| Formula | Space group | System | Functional | Remark | Energy relative to the parallel start [meV per Fe atom] |
|---|---|---|---|---|---|
| hcp iron | - | uud spin arrangement | WC | doubtful: it includes the strain energy of another functional's geometry | -0.02 |
| monoclinic FeIr2 | C2/m, #12 | uud spin arrangement | r2SCAN meta-GGA | doubtful | -19.02 |
| CuFeCoSnGe | Pmma | spins up-up-down-down | DFT-LDA | doubtful | 4.872 |
| tetragonal FeO4Sr2 | I4/mmm, #139 | up-up-down-down spin configuration | DFT (PBEsol) | doubtful | 89.02 |
| hexagonal FeH3Na | P63/mmc, #194 | up-up-down-down spin configuration | r2SCAN meta-GGA | doubtful | 263.9 |